| Crystal | Case | Functional | Remark | net Mo GPC at 100 °C [atoms/nm²] | net Mo GPC at 200 °C [atoms/nm²] |
|---|---|---|---|---|---|
| thermal ALD of Mo on Mo(321) using MoCl5 and Si2H6 | doses: 10 Pa for 2 s then 100 Pa for 10 s, with 5 s purges | a mean-field microkinetic model on r2SCAN+rVV10//rev-vdW-DF2 (worse than guessing on published processes) | this model missed its lab check; every site acts as a step edge in the model; some by-products' volatility is assumed; no growth of Mo; that may be false, as this functional puts deposition too far uphill | 0.00 | 0.016 |